When the point defect Ca_W in 2H-tungsten diselenide is calculated with DD-RSH-CAM, the nearest-neighbor Ca-Se distance (charge state 0) is 2.69 Å, the off-center distance of the Ca dopant, charge state 0 is 0.03 Å, the nearest-neighbor Ca-Se distance (charge state -1) is 2.69 Å and the off-center distance of the Ca dopant, charge state -1 is 0.02 Å.